Simulation summary

r²SCAN predicts that Ag3PS4 (silver thiophosphate) in P-43n has a shortest P–S distance of 2.06 Å and a shortest Ag–S distance of 2.62 Å.